Computed values

DFT-PBE run on Sc3Au3Ba2O8 (No. 155) finished: ΔE_f = -1.8 eV/atom
DFT (r2SCAN) run on BiNbTe4 (Imma) finished: ΔE_f = -0.3 eV/atom
SCAN run on Ga2InPAs2 (No. 119) (remark: doubtful: it includes the strain energy of another functional's geometry) finished: ΔE_f = -0.3 eV/atom
DFT-PBEsol run on GaAlNAs (R3m) (remark: doubtful: it includes the strain energy of another functional's geometry) finished: ΔE_f = -0.3 eV/atom
LDA+SOC run on ZrSi4CGe4 (R3m) (remark: doubtful: it includes the strain energy of another functional's geometry) finished: ΔE_f = 0.3 eV/atom
MACE-MPA-0 (machine-learned potential) run on tungsten dinitride (No. 194) finished: ΔE_f = -0.4 eV/atom
WC run on NiRuGe4 (No. 166) (remark: doubtful: it includes the strain energy of another functional's geometry) finished: ΔE_f = -0.2 eV/atom
MACE-MPA-0 (machine-learned potential) run on AlIn2As3 (No. 8), Cm order finished: ΔE_f = -0.3 eV/atom